Computed values

an O vacancy with added F near the interface of amorphous Al2O3 on amorphous InGaZnO4, 0.2 Å into the amorphous InGaZnO4 from interface 1; hybrid DFT (HSE06) (remark: one site in one model; a lower structure may be missing; not checked against measurements); binding energy (positive if bound) relative to interstitial F 6.3 Å into the amorphous InGaZnO4 (Fermi level at the VBM of amorphous InGaZnO4) 1.74 eV